DFT results

We ran r²SCAN on a (001)-oriented tetragonal Sr₂Cu₂ZnO₂S₂ surface in I4/mmm (outermost layer half a layer of S, subsurface 2 Cu, from the bulk band edges) and found that its ionization potential is 6.13 eV. We ran r²SCAN on a (101)-oriented tetragonal BiFeO₄ surface in I4₁md (outermost layer Bi, subsurface O and Fe) and found that its work function is 3.99 eV.